DFT results

1. ordered W$_{0.5}$Mo$_{0.5}$SeS (space group P$\bar{6}$m2, hexagonal): HSE06+D3 formation energy per atom -0.78 eV atom⁻¹
2. thulium bismuth oxide (TmBiO$_3$) (space group R$\bar{3}$, rhombohedral): r²SCAN formation energy per atom -2.58 eV atom⁻¹
3. intermetallic Mg$_2$PtGa (space group F$\bar{4}$3m, cubic): r²SCAN formation energy per atom -0.53 eV atom⁻¹
4. Ge9Si (space group I-4): r2SCANh formation energy per atom 0.00 eV atom⁻¹